DFT results

crystal & symmetry & system & theory & remark & result \\
\hline
Y-Rh-Zn compound Y$_2$RhZn$_6$ & P-3m1 & (11-20) face, 11.1 Å slab & hybrid DFT (HSE06) & - & work function 4.01 eV \\
Mn-Fe-Co compound MnFe$_3$Co & Imm2 & - & DFT-PBEsol & doubtful & volume 10.2 Å³ per atom \\
RbCdGeAs$_2$(110) surface & P-1 & 12.5 Å slab & PET-MAD-S 1.6 (machine-learned potential) & - & surface energy 0.32 J/m² \\
CaAs2 & P21/m & (010) surface, 3.8 Å film & BLYP+D3(BJ) & - & work function 3.52 eV \\